Simulation summary

DFT-PBEsol gives hexagonal Ti3C2Ge [P63/mmc] (uniaxial strain ε = -1% along [1-100]) an a-axis lattice constant of 3.045 Å, a unit cell dimension c of 17.76 Å, a ρ of 5.561 g/cm³, an average nearest-neighbor distance ⟨d_NN⟩ of 2.192 Å, a minimum distance from Ti to its nearest neighbors of 2.066 Å and a maximum distance from Ti to its first-shell neighbors of 2.178 Å. Experimentally, unstrained Ti3C2Ge (P63/mmc) has a = 3.07, c = 17.76 Å and a density of 5.55 g/cm³.
DFT-PBE predicts that tetragonal WMoO6 [P4mm] has an a-axis lattice constant of 5.331 Å, a unit cell dimension c of 4.066 Å, a ρ of 5.400 g/cm³, an average nearest-neighbor distance ⟨d_NN⟩ of 1.821 Å and a maximum distance from W to its first-shell neighbors of 1.913 Å.
DFT-PBE gives trigonal strontium magnesium niobate (Sr3MgNb2O9) [P-3m1] (uniaxial strain ε = +1% along [11-20]) an a-axis lattice constant of 5.708 Å, a unit cell dimension c of 6.988 Å, a ρ of 5.164 g/cm³, an average nearest-neighbor distance ⟨d_NN⟩ of 2.142 Å, a minimum distance from Sr to its nearest neighbors of 2.809 Å and a maximum distance from Sr to its first-shell neighbors of 2.910 Å. When unstrained Sr3MgNb2O9 (hexagonal perovskite, P-3m1) is measured, a = 5.638, c = 6.92 Å (ceramic, 298 K) and the density is 5.378 g/cm³ (ceramic, X-ray density).
DFT-PBE predicts that tetragonal hafnium titanate (HfTiO4) [I-4m2] (under an applied pressure of 5 GPa) has an a-axis lattice constant of 3.888 Å, a unit cell dimension c of 9.992 Å, a ρ of 6.383 g/cm³, an average nearest-neighbor distance ⟨d_NN⟩ of 1.981 Å, a minimum distance from O to its nearest neighbors of 1.972 Å and a maximum distance from O to its first-shell neighbors of 2.139 Å. In the lab, HfTiO4 (Pbcn) at ambient pressure shows a density of 7.21 g/cm³.
DFT (r2SCAN) gives rhombohedral TaNb3VN5 [R3m] (under an applied pressure of 4 GPa) an a-axis lattice constant of 3.070 Å, a unit cell dimension c of 37.54 Å, a ρ of 9.439 g/cm³, an average nearest-neighbor distance ⟨d_NN⟩ of 2.149 Å, a minimum distance from N to its nearest neighbors of 2.063 Å and a maximum distance from N to its first-shell neighbors of 2.226 Å.
DFT (r2SCAN) gives trigonal MgZn3O4 [P3m1] (-2% isotropic strain within the (0001) plane) an a-axis lattice constant of 3.186 Å, a unit cell dimension c of 10.57 Å, a ρ of 5.081 g/cm³, an average nearest-neighbor distance ⟨d_NN⟩ of 1.959 Å, a minimum distance from Zn to its nearest neighbors of 1.962 Å and a maximum distance from Zn to its first-shell neighbors of 1.972 Å.
DFT-PBEsol predicts that monoclinic Hf2TiN3 [C2/m] (uniaxial strain ε = -2% along [001]) has an a-axis lattice constant of 13.63 Å, a b lattice parameter of 3.154 Å, a unit cell dimension c of 6.102 Å, a ρ of 11.62 g/cm³, an average nearest-neighbor distance ⟨d_NN⟩ of 2.166 Å and a minimum distance from Ti to its nearest neighbors of 2.129 Å.
DFT-PBEsol gives trigonal PbCaSb4O12 [P-31m] an a-axis lattice constant of 5.284 Å, a unit cell dimension c of 10.39 Å, a ρ of 6.124 g/cm³, an average nearest-neighbor distance ⟨d_NN⟩ of 2.051 Å, a minimum distance from Ca to its nearest neighbors of 2.397 Å and a maximum distance from Ca to its first-shell neighbors of 2.397 Å.
DFT-PBE predicts that YInN2 [I41/amd] has an a-axis lattice constant of 4.886 Å, a unit cell dimension c of 9.368 Å, a ρ of 6.883 g/cm³ and an average nearest-neighbor distance ⟨d_NN⟩ of 2.329 Å.
DFT-PBEsol predicts that trigonal Al2Cu [P-3m1] (+4.5% isotropic strain within the (11-20) plane) has an a-axis lattice constant of 2.914 Å, a unit cell dimension c of 6.440 Å, a ρ of 4.304 g/cm³, an average nearest-neighbor distance ⟨d_NN⟩ of 2.597 Å, a minimum distance from Cu to its nearest neighbors of 2.597 Å and a maximum distance from Cu to its first-shell neighbors of 2.914 Å. In experiments on unstrained Al2Cu (θ, tetragonal, I4/mcm), the density is 4.34 g/cm³.
DFT (r2SCAN) predicts that monoclinic Mg3Zn5S8 [Pm] (-2% isotropic strain within the (100) plane) has an a-axis lattice constant of 6.851 Å, a b lattice parameter of 3.799 Å, a unit cell dimension c of 12.43 Å, a ρ of 3.370 g/cm³, an average nearest-neighbor distance ⟨d_NN⟩ of 2.334 Å and a minimum distance from Zn to its nearest neighbors of 2.309 Å.
PBE+D3(BJ) gives monoclinic HfZrCl8 [P2] an a-axis lattice constant of 6.199 Å, a b lattice parameter of 7.391 Å, a unit cell dimension c of 6.324 Å, a ρ of 3.349 g/cm³, an average nearest-neighbor distance ⟨d_NN⟩ of 2.389 Å and a cell angle beta (conventional cell) of 108.7 deg.
DFT (LDA) gives MgCoO2 [Pmmm] (-2% biaxial strain in the (100) plane) an a-axis lattice constant of 2.900 Å, a b lattice parameter of 2.910 Å, a unit cell dimension c of 4.073 Å, a ρ of 5.568 g/cm³, an average nearest-neighbor distance ⟨d_NN⟩ of 2.036 Å and a minimum distance from Mg to its nearest neighbors of 2.036 Å.
DFT-PBEsol predicts that IrPdNi2Si2Ge2 [Pm] (-0.75% biaxial strain in the (001) plane) has an a-axis lattice constant of 5.287 Å, a b lattice parameter of 3.431 Å, a unit cell dimension c of 6.038 Å, a ρ of 9.359 g/cm³, an average nearest-neighbor distance ⟨d_NN⟩ of 2.345 Å and a minimum distance from Si to its nearest neighbors of 2.284 Å.
DFT-PBEsol predicts that orthorhombic FeCoAs2 [Pmn21] (-2.4% isotropic strain within the (001) plane) has an a-axis lattice constant of 3.317 Å, a b lattice parameter of 5.072 Å, a unit cell dimension c of 5.938 Å, a ρ of 8.796 g/cm³, an average nearest-neighbor distance ⟨d_NN⟩ of 2.273 Å and a minimum distance from Fe to its nearest neighbors of 2.278 Å.
DFT-PBE predicts that monoclinic Ba2SrTi3O9 [Pm] (+1.6% isotropic strain within the (001) plane) has an a-axis lattice constant of 4.130 Å, a b lattice parameter of 4.030 Å, a unit cell dimension c of 11.93 Å, a ρ of 5.434 g/cm³, an average nearest-neighbor distance ⟨d_NN⟩ of 2.069 Å and a minimum distance from Sr to its nearest neighbors of 2.653 Å.
DFT-PBEsol gives monoclinic Y2GeSiO7 [C2/m] (uniaxial strain ε = -3% along [100]) an a-axis lattice constant of 10.36 Å, a b lattice parameter of 9.243 Å, a unit cell dimension c of 6.900 Å, a ρ of 4.396 g/cm³, an average nearest-neighbor distance ⟨d_NN⟩ of 1.784 Å and a minimum distance from Ge to its nearest neighbors of 1.732 Å.
DFT-PBE gives tetragonal germanium disulphide (GeS2) [I-42d] (uniaxial strain ε = +2% along [110]) an a-axis lattice constant of 5.851 Å, a unit cell dimension c of 8.996 Å, a ρ of 2.950 g/cm³, an average nearest-neighbor distance ⟨d_NN⟩ of 2.251 Å, a minimum distance from Ge to its nearest neighbors of 2.251 Å and a maximum distance from Ge to its first-shell neighbors of 2.252 Å. As measured, unstrained GeS2 (II, I-42d) has a = 5.48, c = 9.14 Å. As measured, unstrained GeS2 (phase not stated) has a density of 3.01 g/cm³.
DFT-PBEsol gives RuCoIrPtSi8 [Pmm2] an a-axis lattice constant of 3.854 Å, a b lattice parameter of 5.937 Å, a unit cell dimension c of 7.600 Å, a ρ of 7.372 g/cm³, an average nearest-neighbor distance ⟨d_NN⟩ of 2.359 Å and a minimum distance from Pt to its nearest neighbors of 2.490 Å.
DFT (LDA) predicts that PbSi7C8 [P3m1] (+0.75% uniaxial strain along [0001]) has an a-axis lattice constant of 3.133 Å, a unit cell dimension c of 20.84 Å, a ρ of 4.686 g/cm³, an average nearest-neighbor distance ⟨d_NN⟩ of 1.896 Å, a minimum distance from Si to its nearest neighbors of 1.828 Å and a maximum distance from Si to its first-shell neighbors of 1.915 Å.
DFT-PBEsol gives orthorhombic InGa2As3 [Imm2] (-0.5% isotropic strain within the (010) plane) an a-axis lattice constant of 4.077 Å, a b lattice parameter of 12.33 Å, a unit cell dimension c of 5.777 Å, a ρ of 5.477 g/cm³, an average nearest-neighbor distance ⟨d_NN⟩ of 2.473 Å and a minimum distance from As to its nearest neighbors of 2.447 Å.
DFT-PBE gives monoclinic HfZrTi2O8 [Pm] (-1% isotropic strain within the (001) plane) an a-axis lattice constant of 4.699 Å, a b lattice parameter of 3.098 Å, a unit cell dimension c of 9.629 Å, a ρ of 5.846 g/cm³, an average nearest-neighbor distance ⟨d_NN⟩ of 2.002 Å and a minimum distance from O to its nearest neighbors of 1.947 Å.
DFT-PBEsol gives trigonal YSc2N3 [P-3m1] an a-axis lattice constant of 3.254 Å, a unit cell dimension c of 7.969 Å, a ρ of 5.019 g/cm³ and an average nearest-neighbor distance ⟨d_NN⟩ of 2.285 Å.
DFT-PBEsol gives orthorhombic PbSn3O8 [Cmmm] an a-axis lattice constant of 6.816 Å, a b lattice parameter of 6.836 Å, a unit cell dimension c of 6.531 Å, a ρ of 7.545 g/cm³ and an average nearest-neighbor distance ⟨d_NN⟩ of 2.078 Å.